First-principles data

bare ruthenium(0001), reaction Ru(EtCp)2 → C14H17Ru* + H* (by C-H scission; Ru(EtCp)2 = bis(ethylcyclopentadienyl)ruthenium) at a full inhibitor layer of hexamethyldisilazane (bound by SiMe3(NHSiMe3) → Si2C6H18N* + ½ H2; 1.9 per nm²), less one molecule per cell,, 1.57 nm² periodic slab model by r²SCAN+rVV10 (remark: other bonds change too) → reacting C–H bond distance at the saddle point 1.48 angstrom, reacting H–Ru bond distance at the saddle point 1.72 angstrom, reacting C–Ru bond distance at the saddle point 2.17 angstrom
bare tungsten(110), reaction Hf(NMe2)4 → C8H23HfN4* + H* (by C-H scission; Hf(NMe2)4 = tetrakis(dimethylamido)hafnium) at a full inhibitor layer of trichloro(propyl)silane (bound by Si(nPr)Cl3 → SiC3H7* + 3 Cl*; 1.3 per nm²), 1.48 nm² periodic slab model by r²SCAN+rVV10 (remark: the inhibitors move aside, over an unknown barrier) → reacting C–H bond distance at the saddle point 1.62 angstrom, reacting H–W bond distance at the saddle point 1.81 angstrom, reacting C–W bond distance at the saddle point 2.58 angstrom